{"formula": "MnNi2Co3", "sg": "C2/m", "xc": "MACE-MPA-0 (machine-learned potential)", "lowest q = 0 optical phonon frequency ν_opt (minus sign if imaginary) [cm⁻¹]": 137.4}
{"formula": "Zn3Ni4Fe", "sg": "P4/mmm", "case": "+2% isotropic strain within the (001) plane", "xc": "WC", "density of states within about 0.2 eV of the Fermi energy [states/eV per atom]": 0.529, "spin polarization near EF [%]": -40.72, "highest spin magnetic moment among all atomic sites [Bohr magnetons]": 2.777}
{"formula": "AlNaS2", "sg": "P-3m1", "xc": "PBEsol", "Voigt–Reuss–Hill shear modulus [GPa]": 39.56, "Young's modulus (Voigt–Reuss–Hill average) [GPa]": 98.24, "second-order elastic constant C11 [GPa]": 140.8, "second-order elastic constant C12 [GPa]": 43.68, "second-order elastic constant C13 [GPa]": 22.39}
{"formula": "Al4Cu2AgIr", "sg": "P3m1", "xc": "HSE06", "density of states within about 0.2 eV of the Fermi energy [states/eV per atom]": 0.181}
{"formula": "tin antimonide", "sg": "R3m", "xc": "mBEEF", "density of states within about 0.2 eV of the Fermi energy [states/eV per atom]": 0.096}
{"formula": "AgPS", "sg": "Pnma", "xc": "WC", "density of states within about 0.4 eV of the Fermi energy [states/eV per atom]": 0.069}
{"formula": "Pb2AuPt", "sg": "P-3m1", "xc": "r²SCAN", "density of states within about 0.2 eV of the Fermi energy [states/eV per atom]": 0.439, "avg. Fermi velocity vF [10⁵ m/s]": 8.691}
{"formula": "C2H6Br5SeTa", "sg": "Cmc21", "xc": "LDA", "remark": "doubtful", "me* [m_0]": 2.98}